compound, space group, system, method, remark, ε∞ (isotropic average), directionally averaged long-wavelength refractive index
K2Ba2BiSb, P-4m2, -1.5% biaxial strain in the (100) plane, GGA-PBEsol, doubtful, 6.558, 2.561